{"compound": "Ra2BaIrO6", "space_group": "R-3", "system": "species: H2O", "method": "r2SCAN meta-GGA", "exothermicity of the H2O uptake reaction [eV per molecule]": 1.23, "first-step gravimetric H2O capacity [%]": 2.1}
{"compound": "YSc(BO3)2", "space_group": "R-3", "system": "species: H2O", "method": "r2SCAN meta-GGA", "exothermicity of the H2O uptake reaction [eV per molecule]": 0.64, "first-step gravimetric H2O capacity [%]": 0.00}